Relaxed structures from a DFT study of these cases:
- W on Zn's site with added H near the interface of amorphous Al2O3 on amorphous InGaZn4O7
- W on Zn's site near the interface of amorphous Al2O3 on amorphous InGaZn4O7

They can include metastable forms and reference structures, such as a clean host or a free molecule. Learned potentials proposed many of the starting structures, and made any amorphous part.

A periodic cell (Al52Ga11HIn11O155WZn43, charge -2, net moment 1 μB), relaxed in r2SCAN:
274
Lattice="11 0 0 0 11 0 0 0 25.5228" pbc="T T T"
Al 3.616 1.36 0.007
Zn 3.539 4.41 0.065
Zn 0.554 1.356 0.192
O 5.507 3.945 0.157
O 8.562 7.736 0.165
Al 10.654 4.593 0.33
Zn 2.196 7.003 0.427
Zn 5.049 8.639 0.356
Ga 6.628 0.467 0.491
Zn 10.492 7.921 0.55
O 6.994 9.704 0.568
In 7.468 5.762 0.672
O 3.169 8.868 0.78
Zn 8.621 2.232 1.411
O 2.928 5.597 1.447
O 5.904 7.208 1.371
O 3.932 1.855 1.666
O 10.426 1.515 1.796
O 7.724 3.862 2.006
O 6.857 1.318 2.092
O 10.808 4.451 2.113
In 7.723 8.391 2.117
O 0.832 7.612 2.161
In 5.673 3.139 2.275
Zn 4.423 6.486 2.387
O 8.382 6.455 2.5
Zn 1.284 5.696 2.614
Zn 2.376 8.887 2.644
Zn 10.731 10.86 2.787
O 9.552 9.314 2.894
O 1.676 10.659 2.999
Ga 3.051 0.932 3.05
Zn 0.321 2.748 3.157
O 4.835 4.817 3.289
In 8.934 4.708 3.541
O 3.755 7.87 3.636
O 6.964 9.565 3.631
O 4.441 10.904 3.692
Zn 6.366 0.535 3.789
O 2.155 2.435 3.752
Zn 10.555 7.784 3.756
O 5.416 2.408 4.407
Zn 5.231 8.96 4.373
O 1.917 5.478 4.458
Ga 8.671 9.985 4.577
O 10.213 3.292 4.716
In 3.373 3.869 4.675
O 10.305 0.125 4.78
Zn 5.744 5.731 4.757
O 9.918 6.177 4.797
O 7.517 4.887 5.149
Zn 2.578 7.282 5.137
O 0.923 8.385 5.056
O 7.699 0.416 5.338
Zn 1.084 10.352 5.258
O 6.41 7.361 5.449
Zn 4.452 0.728 5.525
O 9.025 8.502 5.593
Ga 8.212 6.754 5.728
In 0.317 4.892 5.771
O 2.588 0.468 5.932
Zn 9.456 1.622 5.85
In 6.457 3.24 6.144
O 4.66 4.678 6.067
O 5.031 9.77 6.151
Zn 1.492 1.75 6.713
O 1.849 3.663 6.686
O 3.367 7.7 6.851
Zn 6.641 10.781 6.88
O 5.485 1.459 7.044
In 10.753 8.271 6.955
Zn 5.449 8.067 7.11
Zn 3.129 9.723 7.129
O 8.248 2.501 7.154
O 0.58 6.27 7.421
O 1.123 9.823 7.389
O 10.783 1.581 7.523
O 8.617 6.494 7.518
Zn 4.634 5.141 7.948
O 6.152 3.949 8.209
Zn 2.33 6.883 8.227
O 6.884 9.623 8.383
Zn 4.224 1.313 8.513
Zn 9.752 2.921 8.532
Zn 7.283 5.513 8.514
O 5.677 6.734 8.484
Ga 1.932 3.852 8.556
Zn 0.164 10.988 8.594
Zn 7.038 2.276 8.702
Zn 10.199 5.774 8.816
In 8.647 8.548 8.805
O 4.012 10.389 8.752
O 2.677 2.268 9.113
O 3.072 5.199 9.126
O 0.336 4.009 9.429
O 8.739 4.522 9.364
O 9.624 10.315 9.715
O 5.739 1.393 9.867
O 2.239 7.857 9.869
Zn 5.822 10.254 9.961
O 8.629 2.063 10.144
O 1.252 0.069 10.273
Zn 5.823 7.44 10.273
O 7.77 7.533 10.439
In 2.957 9.72 10.392
O 10.583 6.608 10.555
Ga 8.556 0.358 10.816
Ga 8.349 3.729 11.002
In 2.119 1.831 11.13
Zn 3.537 5.237 11.096
O 4.808 8.92 11.111
Ga 1.154 7.252 11.181
Ga 5.423 2.391 11.331
Zn 10.913 10.085 11.262
O 6.58 3.815 11.412
Zn 0.177 4.579 11.398
O 7.087 10.563 11.461
O 3.576 0.353 11.578
O 3.813 3.318 11.698
O 5.037 6.306 11.673
Zn 8.986 6.88 11.75
O 0.456 2.696 12.118
O 9.303 4.899 12.064
O 1.819 5.754 12.117
O 0.812 8.729 12.168
O 9.648 0.112 12.326
Zn 6.156 5.166 12.758
Zn 4.787 7.926 12.835
Zn 7.622 9.568 12.977
O 5.45 1.598 13.138
Ga 10.088 1.733 13.062
O 8.423 2.535 13.15
Al 3.975 0.509 13.238
O 8.856 8.068 13.48
H 4.666 4.955 13.575
O 2.853 1.787 13.658
O 3.123 7.588 13.838
Zn 10.792 8.456 13.815
W 4.266 3.275 13.853
Zn 8.908 4.477 13.939
Al 2.111 6.117 13.991
O 6.285 8.465 14.11
Zn 1.248 2.82 14.213
O 7.422 5.699 14.157
Ga 7.096 1.904 14.303
O 2.606 4.391 14.296
O 4.149 10.13 14.296
O 0.021 1.271 14.517
O 0.504 6.769 14.457
O 10.569 3.954 14.573
O 7.115 10.903 14.598
O 6.136 3.497 14.698
O 1.159 9.678 14.756
Al 7.665 7.386 14.895
Al 2.796 9.007 14.859
Al 5.71 9.863 15.264
Al 0.249 10.949 15.587
O 4.008 2.753 15.817
Al 6.298 5.036 15.784
O 7.969 1.792 15.976
O 9.611 10.204 15.964
O 4.556 5.276 16.15
Al 8.05 0.043 16.177
Al 3.004 4.252 16.203
O 2.197 6.029 16.155
Al 0.555 6.686 16.219
O 6.589 6.747 16.2
O 1.458 3.225 16.347
Al 10.805 3.881 16.271
O 9.013 7.457 16.256
O 3.267 8.718 16.496
O 5.299 0.225 16.595
O 6.617 9.176 16.674
O 7.752 4.44 16.77
O 10.508 5.49 16.936
O 0.821 0.494 17.088
Al 4.745 1.828 17.091
O 0.475 8.245 17.101
Al 9.786 8.818 17.073
O 9.933 2.905 17.354
Al 8.064 2.749 17.496
Al 8.792 5.719 17.526
Al 3.597 6.222 17.478
Al 1.541 1.951 17.609
Al 6.406 7.578 17.768
Al 2.106 8.724 17.8
O 7.728 0.054 17.921
O 3.238 1.541 18.011
O 6.107 2.617 18.022
O 3.135 4.538 18.028
Al 6.077 10.366 18.029
O 5.057 6.572 18.454
O 7.749 6.709 18.603
O 2.529 7.21 18.576
O 9.534 9.456 18.71
O 2.305 10.06 18.902
O 1.082 2.895 19.038
O 5.823 8.892 18.997
O 9.174 4.678 19.097
O 8.729 2.007 19.153
Al 10.175 3.155 19.173
Al 8.953 0.217 19.286
Al 3.375 0.403 19.338
O 5.158 0.298 19.367
Al 2.501 4.105 19.6
Al 5.755 3.12 19.676
O 1.134 5.329 20.035
O 6.458 4.709 20.063
Al 8.151 5.68 20.139
Al 5.205 5.945 20.082
Al 10.041 8.538 20.105
O 3.968 3.046 20.166
O 0.767 8.431 20.168
O 10.696 0.311 20.286
Al 2.042 6.978 20.295
O 9.363 7.024 20.479
Al 1.211 10.168 20.45
O 3.583 5.565 20.634
Al 5.008 8.657 20.552
O 7.797 10.798 20.601
O 2.46 0.44 20.849
Al 6.171 0.377 20.936
O 10.478 3.115 21.004
O 3.304 8.332 20.977
O 6.014 2.123 21.137
O 5.867 7.198 21.163
Al 0.521 4.475 21.43
O 5.291 9.999 21.631
Al 10.748 1.496 21.685
O 9.564 9.215 21.679
Al 4.385 2.608 21.867
O 2.122 3.833 22.003
O 8.342 5.588 22.016
O 1.821 6.648 22.126
Al 9.038 7.315 22.201
Al 8.439 10.492 22.261
O 0.957 10.089 22.406
O 9.245 1.151 22.545
Al 3.266 5.341 22.497
Al 2.353 0.342 22.635
Al 2.964 8.064 22.747
O 4.008 1.144 22.773
O 4.705 4.089 22.809
O 1.081 1.659 22.926
O 6.829 0.344 22.954
O 10.748 4.89 22.976
O 7.635 7.981 22.988
O 4.213 6.829 23.132
Al 5.976 7.246 23.064
Al 8.921 4.624 23.34
O 10.436 7.513 23.29
O 7.529 3.403 23.384
Al 10.621 9.317 23.416
Al 5.062 10.541 23.378
Al 7.885 1.688 23.536
O 3.268 9.834 23.473
Al 0.814 6.382 23.682
Al 1.649 3.295 23.753
O 8.965 9.965 23.926
Al 6.022 4.247 23.994
O 2.269 5.103 24.079
O 5.742 8.874 24.072
O 6.54 5.902 24.167
O 1.944 7.861 24.23
Al 7.715 8.876 24.574
O 3.042 2.762 24.721
Al 2.106 9.57 25
O 5.036 0.397 25.065
O 0.397 3.187 25.081
O 9.046 4.747 25.113
O 0.294 9.523 25.123
O 7.981 1.462 25.249
O 2.165 0.348 25.373
O 0.331 6.168 25.449

A periodic cell (Al52Ga11HIn11O155WZn43, charge -1), relaxed in r2SCAN:
274
Lattice="11 0 0 0 11 0 0 0 25.5228" pbc="T T T"
Al 3.632 1.349 0.033
Zn 3.571 4.405 0.056
Zn 0.568 1.347 0.198
O 5.519 3.903 0.15
O 8.561 7.742 0.151
Al 10.689 4.575 0.344
Zn 2.218 6.993 0.41
Zn 5.092 8.631 0.379
Ga 6.645 0.493 0.522
Zn 10.504 7.893 0.467
O 7.011 9.724 0.57
In 7.556 5.801 0.676
O 3.211 8.864 0.777
Zn 8.607 2.308 1.428
O 2.981 5.61 1.435
O 5.992 7.203 1.42
O 3.954 1.856 1.69
O 10.418 1.557 1.788
O 7.737 3.981 2.041
O 6.859 1.371 2.112
O 10.855 4.46 2.128
O 0.888 7.605 2.084
In 7.741 8.438 2.124
In 5.687 3.204 2.273
Zn 4.445 6.535 2.397
O 8.661 6.571 2.52
Zn 1.352 5.674 2.602
Zn 2.383 8.907 2.621
Zn 10.689 10.889 2.725
O 9.552 9.334 2.938
O 1.678 10.696 2.983
Ga 3.065 0.977 3.066
Zn 0.317 2.763 3.176
O 4.829 4.869 3.297
Zn 10.521 7.692 3.533
In 8.938 4.808 3.62
O 3.801 7.943 3.633
O 6.975 9.639 3.617
O 2.147 2.425 3.822
Zn 6.313 0.672 3.867
O 4.396 10.99 3.864
O 5.489 2.528 4.383
Zn 5.287 9.025 4.407
O 1.916 5.493 4.474
Ga 8.658 10.05 4.586
O 10.297 0.185 4.729
O 10.162 3.351 4.704
In 3.394 3.866 4.713
Zn 5.769 5.744 4.746
O 0.942 8.453 4.856
O 9.928 6.387 5.013
Zn 1.09 10.415 5.019
Zn 2.585 7.309 5.067
O 7.697 0.497 5.318
O 7.574 5.027 5.264
O 6.361 7.409 5.433
Zn 4.31 0.524 5.752
Zn 9.415 1.644 5.814
In 0.329 4.846 5.793
Ga 8.136 6.904 5.854
O 8.886 8.735 5.871
O 4.675 4.738 6.073
O 2.421 0.228 6.178
In 6.449 3.291 6.162
O 5.23 9.81 6.238
In 10.759 8.043 6.586
O 1.87 3.623 6.668
O 3.242 7.774 6.834
Zn 1.54 1.709 6.977
Zn 5.239 8.068 7.025
Zn 6.729 10.944 6.953
O 5.365 1.539 7.073
O 8.132 2.41 7.152
Zn 2.785 9.649 7.406
O 10.71 1.497 7.527
O 0.553 6.25 7.455
O 8.661 6.913 7.701
O 0.834 9.369 7.715
Zn 4.718 5.21 7.943
O 6.271 4.112 8.2
Zn 2.279 6.897 8.257
Zn 9.66 2.872 8.397
Ga 1.992 3.89 8.537
O 5.67 6.896 8.453
Zn 4.189 1.258 8.585
Zn 0.038 10.883 8.556
O 7.028 10.251 8.732
Zn 6.877 2.341 8.768
Zn 7.341 5.685 8.755
O 2.517 2.155 8.912
O 3.857 10.345 8.899
Zn 10.335 5.784 8.983
In 8.243 8.563 8.978
O 3.149 5.211 9.056
O 8.871 4.51 9.179
O 0.474 4.108 9.516
O 9.553 10.067 9.677
O 5.531 1.628 10.035
O 8.578 2.025 10.04
O 2.351 7.644 10.012
O 1.168 0.012 10.213
Zn 5.594 10.451 10.181
Zn 5.565 7.448 10.295
O 10.369 7.079 10.45
O 7.556 7.195 10.416
Ga 8.406 0.271 10.592
In 2.815 9.602 10.601
Ga 8.433 3.739 10.837
In 2.104 1.739 10.997
Zn 3.37 5.344 11.073
O 6.673 4.063 11.166
Ga 1.012 7.248 11.193
O 4.755 8.941 11.22
Zn 10.831 10.006 11.219
Ga 5.292 2.812 11.435
O 3.437 3.385 11.521
Zn 0.367 4.373 11.474
O 7 10.647 11.525
O 4.91 6.305 11.744
O 3.442 0.262 11.757
Zn 8.893 6.856 11.83
O 9.508 4.809 11.865
O 0.478 2.524 12.13
O 1.659 5.755 12.142
O 1.014 8.836 12.115
O 9.542 0.085 12.155
Zn 6.309 5.304 12.632
Zn 4.807 7.918 12.934
Ga 10.033 1.621 12.982
H 4.641 4.661 13.026
Zn 7.737 9.717 12.993
O 8.425 2.541 13.177
O 8.983 8.259 13.334
Al 3.977 0.414 13.389
O 2.962 1.839 13.719
O 7.791 5.933 13.665
Zn 10.878 8.572 13.749
O 5.396 1.386 13.788
Zn 9.055 4.483 13.76
W 4.308 3.235 13.855
O 3.108 7.495 13.862
Al 2.027 6.086 14.018
Zn 1.232 2.763 14.122
O 6.369 8.452 14.078
O 2.717 4.377 14.231
Ga 7.088 1.936 14.316
O 0.411 6.813 14.342
O 0.018 1.197 14.434
O 4.152 9.987 14.406
O 6.172 3.753 14.533
O 10.671 3.976 14.535
O 7.27 10.806 14.666
Al 7.816 7.408 14.751
O 1.255 9.649 14.822
Al 2.837 8.855 14.941
Al 5.807 9.824 15.251
Al 0.334 10.956 15.579
O 4.195 2.849 15.842
Al 6.193 4.976 15.931
O 7.908 1.835 15.981
O 4.474 5.402 16.012
O 1.991 5.952 16.045
O 9.171 7.64 16.003
O 9.713 10.31 16.026
O 6.81 6.608 16.062
Al 0.318 6.729 16.098
Al 8.162 0.114 16.168
Al 10.844 3.871 16.243
Al 2.982 4.289 16.177
O 1.504 3.182 16.278
O 5.327 0.157 16.6
O 3.252 8.348 16.57
O 6.494 9.02 16.694
O 7.611 4.328 16.883
O 10.366 5.471 16.864
O 0.911 0.513 17.062
Al 4.807 1.762 17.09
O 0.461 8.212 17.115
Al 9.813 8.87 17.052
O 9.916 2.927 17.325
Al 3.531 6.389 17.345
Al 1.613 1.958 17.584
Al 8.034 2.675 17.553
Al 8.746 5.49 17.618
Al 6.45 7.497 17.689
O 3.141 4.609 17.949
Al 2.047 8.63 17.86
O 7.74 10.975 17.877
O 3.291 1.526 17.989
Al 6.086 10.261 18.022
O 6.124 2.533 18.073
O 5.077 6.516 18.323
O 7.793 6.652 18.546
O 2.504 7.142 18.625
O 9.54 9.425 18.712
O 2.312 10.025 18.861
O 1.111 2.916 18.974
O 5.88 8.809 19.034
O 8.774 1.93 19.121
Al 10.212 3.09 19.163
O 9.161 4.593 19.165
Al 8.961 0.149 19.283
Al 3.391 0.354 19.306
O 5.162 0.216 19.359
Al 2.531 4.153 19.526
Al 5.74 3.114 19.69
O 6.454 4.708 20.031
Al 5.198 5.953 20.001
O 3.961 3.071 20.132
O 1.144 5.291 20.055
Al 10.049 8.501 20.1
Al 8.142 5.654 20.178
O 0.777 8.402 20.151
O 10.712 0.271 20.273
Al 2.058 6.94 20.328
Al 1.223 10.139 20.439
O 9.337 7.005 20.476
O 3.594 5.568 20.609
Al 5.041 8.642 20.574
O 7.795 10.782 20.597
O 2.475 0.414 20.817
Al 6.164 0.36 20.929
O 10.535 3.042 20.982
O 3.322 8.328 20.982
O 5.98 2.103 21.128
O 5.875 7.151 21.147
Al 0.57 4.393 21.434
Al 10.772 1.435 21.694
O 9.576 9.195 21.671
O 5.313 9.98 21.657
Al 4.338 2.618 21.856
O 2.182 3.786 22.028
O 8.356 5.566 22.038
O 1.849 6.629 22.134
Al 9.044 7.298 22.207
Al 8.44 10.472 22.256
O 0.974 10.072 22.379
O 9.261 1.124 22.544
Al 3.303 5.328 22.5
Al 2.377 0.321 22.61
O 4.011 1.138 22.76
O 4.734 4.085 22.803
Al 2.988 8.06 22.754
O 1.103 1.626 22.933
O 6.846 0.334 22.968
O 10.779 4.846 22.959
O 7.638 7.974 22.974
O 4.233 6.821 23.134
Al 5.993 7.216 23.064
Al 8.956 4.591 23.346
O 10.453 7.491 23.283
O 7.56 3.381 23.387
Al 10.636 9.305 23.396
Al 5.082 10.544 23.395
O 3.28 9.835 23.481
Al 7.913 1.666 23.555
Al 0.837 6.354 23.67
Al 1.678 3.271 23.769
O 8.978 9.945 23.917
Al 6.051 4.228 23.999
O 2.296 5.09 24.081
O 5.762 8.859 24.088
O 6.559 5.889 24.187
O 1.959 7.857 24.227
Al 7.706 8.883 24.562
O 3.063 2.745 24.737
Al 2.129 9.568 25.007
O 5.056 0.401 25.078
O 0.421 3.174 25.084
O 9.081 4.726 25.121
O 0.31 9.521 25.101
O 8.009 1.471 25.273
O 2.181 0.334 25.428
O 0.347 6.146 25.428

A periodic cell (Al52Ga11HIn11O155WZn43, charge +3), relaxed in r2SCAN:
274
Lattice="11 0 0 0 11 0 0 0 25.5228" pbc="T T T"
O 2.172 0.331 0
Al 3.618 1.356 0.067
Zn 3.556 4.396 0.058
Zn 0.55 1.336 0.222
O 5.526 3.931 0.178
O 8.539 7.728 0.18
Al 10.671 4.574 0.363
Zn 2.221 6.981 0.415
Zn 10.495 7.9 0.418
Zn 5.081 8.645 0.401
Ga 6.638 0.49 0.527
O 6.984 9.718 0.598
In 7.534 5.797 0.659
O 3.203 8.849 0.808
Zn 8.612 2.317 1.411
O 6.016 7.184 1.436
O 2.976 5.589 1.455
O 3.929 1.896 1.725
O 10.41 1.564 1.846
O 6.861 1.378 2.127
O 7.757 3.995 2.075
O 0.88 7.59 2.057
In 7.735 8.443 2.136
O 10.834 4.469 2.164
In 5.698 3.197 2.263
Zn 4.451 6.519 2.365
Zn 1.346 5.689 2.6
O 8.743 6.63 2.624
Zn 2.336 8.89 2.647
Zn 10.69 10.901 2.81
O 9.518 9.37 2.981
Ga 3.03 0.951 3.062
O 1.652 10.683 3.053
Zn 0.334 2.772 3.173
O 4.888 4.878 3.308
Zn 10.457 7.654 3.449
In 8.967 4.808 3.639
O 3.793 7.895 3.62
O 6.937 9.574 3.674
Zn 6.312 0.597 3.826
O 4.399 10.981 3.815
O 2.144 2.415 3.872
O 5.412 2.5 4.423
Zn 5.209 9.011 4.416
O 1.953 5.426 4.468
In 3.47 3.844 4.625
Ga 8.633 10 4.633
O 10.217 3.355 4.744
O 0.948 8.342 4.74
O 10.271 0.157 4.817
Zn 5.738 5.795 4.795
O 9.968 6.291 5.092
Zn 2.619 7.266 5.065
O 7.554 5.018 5.247
Zn 1.04 10.291 5.174
O 7.637 0.441 5.356
O 6.362 7.402 5.567
Zn 4.311 0.638 5.669
In 0.406 4.802 5.792
Zn 9.382 1.594 5.856
Ga 8.132 6.841 5.89
O 8.903 8.652 5.88
O 2.455 0.301 6.142
O 4.642 4.713 6.085
In 6.42 3.295 6.164
O 4.979 9.787 6.21
In 10.798 7.908 6.483
Zn 1.404 1.699 6.761
O 1.832 3.576 6.795
O 3.261 7.7 6.833
Zn 6.565 10.844 6.885
O 5.343 1.519 7.12
O 8.169 2.492 7.105
Zn 5.297 8.123 7.161
O 0.828 9.484 7.283
Zn 2.905 9.645 7.327
O 0.619 6.186 7.454
O 10.694 1.508 7.573
O 8.717 6.819 7.72
Zn 4.692 5.164 7.961
O 6.253 4.069 8.225
Zn 2.383 6.772 8.242
Zn 10.974 10.759 8.411
Zn 9.654 2.902 8.456
O 5.628 6.816 8.53
O 6.726 9.759 8.455
Zn 4.101 1.211 8.618
Zn 6.918 2.301 8.693
Ga 1.977 3.749 8.661
Zn 7.312 5.636 8.82
Zn 10.301 5.755 8.916
In 8.265 8.511 8.913
O 3.877 10.307 8.905
O 3.175 5.05 9.183
O 2.535 2.121 9.274
O 8.845 4.523 9.311
O 0.393 4.034 9.511
O 9.473 10.072 9.557
O 5.615 1.471 9.949
O 2.606 7.593 9.942
O 8.533 2.071 10.002
O 1.119 10.596 9.992
Zn 5.786 10.377 10.099
O 10.568 7.078 10.329
Zn 5.611 7.468 10.338
O 7.608 7.182 10.393
In 2.911 9.597 10.637
Ga 8.685 0.391 10.72
In 1.479 1.361 10.951
Ga 8.476 3.712 10.992
Zn 3.62 5.319 11.117
Ga 1.227 7.211 11.055
Zn 10.711 9.656 11.184
O 6.71 4.006 11.316
O 4.862 9.032 11.278
Ga 5.561 2.578 11.361
Zn 0.372 4.463 11.428
O 7.265 10.56 11.432
Zn 9.042 6.983 11.682
O 10.205 0.514 11.766
O 3.065 0.35 11.923
O 9.531 4.929 11.945
O 5.089 6.32 11.867
O 1.259 8.75 12.041
O 4.144 3.605 12.137
O 1.817 5.731 12.082
O 0.618 2.72 12.237
Zn 6.559 5.396 12.736
O 9.455 8.685 12.655
O 8.315 2.274 12.937
Zn 4.821 7.957 12.937
O 5.427 1.673 13.017
Zn 7.722 9.569 12.986
Ga 10.063 1.827 13.099
Al 3.95 0.579 13.385
Zn 0.116 8.546 13.653
H 4.57 5.054 13.824
O 7.944 6.318 13.814
Zn 9.472 5.207 13.912
Al 2.113 6.098 13.891
O 3.17 7.527 13.926
W 4.43 3.375 14.044
Zn 1.321 2.719 14.139
O 6.387 8.494 14.079
O 3.118 1.942 14.201
O 6.393 3.936 14.231
Ga 7.066 1.914 14.297
O 2.602 4.374 14.307
O 0.419 6.667 14.343
O 0.072 1.15 14.429
O 4.205 10.11 14.387
O 10.463 3.743 14.477
O 7.184 10.864 14.643
O 1.292 9.609 14.821
Al 2.914 8.935 14.973
Al 7.387 7.407 15.182
O 5.364 2.069 15.338
Al 5.806 9.84 15.301
Al 0.301 10.879 15.561
O 8.092 1.84 15.914
O 4.483 4.208 15.928
Al 6.254 4.668 15.929
O 9.663 10.146 15.917
Al 8.201 0.118 16.114
O 2.186 6.106 16.096
O 6.235 6.401 16.084
Al 0.473 6.686 16.133
Al 10.738 3.737 16.18
O 1.453 3.172 16.292
Al 2.733 4.398 16.266
O 8.899 7.39 16.267
O 3.216 8.444 16.641
O 6.651 8.805 16.575
O 5.312 10.901 16.726
O 7.771 4.333 16.78
O 10.478 5.399 16.765
O 0.879 0.457 17.041
Al 4.978 1.615 17.009
O 0.379 8.207 17.047
Al 9.684 8.78 17.068
O 9.984 2.826 17.381
Al 8.117 2.66 17.529
Al 8.817 5.609 17.545
Al 1.594 1.907 17.583
Al 3.326 6.526 17.578
O 3.361 1.562 17.806
Al 6.297 7.418 17.757
O 7.758 10.963 17.826
Al 1.932 8.796 17.86
O 6.184 2.539 18.007
O 3.013 4.741 17.98
Al 6.148 10.238 18.135
O 4.913 6.476 18.372
O 7.665 6.573 18.514
O 2.295 7.299 18.69
O 9.517 9.441 18.696
O 2.283 10.148 18.876
O 1.166 2.878 18.995
O 5.797 8.758 18.994
O 8.735 1.963 19.147
O 9.214 4.649 19.088
Al 10.226 3.105 19.191
Al 8.963 0.186 19.3
Al 3.406 0.478 19.296
O 5.182 0.25 19.375
Al 2.506 4.156 19.593
Al 5.767 3.071 19.657
O 6.439 4.681 20.008
O 3.962 3.027 20.079
O 1.093 5.309 20.078
Al 8.133 5.635 20.137
Al 5.163 5.899 20.064
Al 9.997 8.558 20.12
O 0.719 8.482 20.191
O 10.678 0.307 20.267
Al 1.933 7.003 20.392
O 9.243 7.065 20.431
Al 1.205 10.211 20.457
O 3.548 5.534 20.621
Al 4.98 8.629 20.59
O 7.766 10.77 20.579
O 2.47 0.492 20.818
Al 6.154 0.371 20.993
O 10.525 3.053 20.991
O 3.266 8.331 21.003
O 5.983 2.118 21.131
O 5.832 7.144 21.145
Al 0.544 4.407 21.467
Al 10.756 1.446 21.721
O 9.55 9.219 21.696
O 5.288 9.966 21.66
Al 4.338 2.623 21.845
O 2.167 3.791 22.023
O 8.38 5.548 22.003
O 1.81 6.633 22.165
Al 9.014 7.294 22.194
Al 8.41 10.478 22.267
O 0.946 10.132 22.376
O 9.235 1.126 22.547
Al 3.274 5.327 22.519
Al 2.369 0.354 22.614
O 4.019 1.141 22.759
O 4.717 4.09 22.8
Al 2.963 8.069 22.786
O 6.817 0.345 22.952
O 1.086 1.647 22.965
O 10.764 4.833 23.001
O 7.614 7.96 22.982
O 4.207 6.824 23.143
Al 5.967 7.219 23.074
O 10.426 7.499 23.282
O 7.54 3.386 23.398
Al 8.932 4.594 23.355
Al 10.61 9.327 23.39
Al 5.05 10.546 23.41
O 3.248 9.854 23.506
Al 7.893 1.673 23.559
Al 0.804 6.357 23.693
Al 1.66 3.272 23.791
O 8.939 9.95 23.934
Al 6.031 4.226 24
O 2.278 5.085 24.097
O 5.744 8.863 24.104
O 6.549 5.885 24.181
O 1.934 7.864 24.254
Al 7.683 8.871 24.571
O 3.06 2.737 24.741
Al 2.113 9.576 25.041
O 5.042 0.409 25.102
O 0.419 3.167 25.136
O 9.057 4.715 25.145
O 0.289 9.544 25.098
O 7.994 1.473 25.281
O 0.325 6.14 25.444
